According to DFT (r2SCAN), the Ta-F pair (Ta on Cu's site and F on Cu's site) in Cu (Fm-3m) (108-site supercell, 2.01 Å apart, on lattice sites 2.53 Å apart, sharing 4 host neighbours) has a change in the relaxation volume on pairing of 0.9 Å³, a largest displacement of a host atom of 0.21 Å, a Bader charge of Ta of 1.39 e, a shortest Ta-Cu distance of 2.58 Å, a displacement of Ta off the lattice site of 0.18 Å and a Bader charge of F of -0.74 e.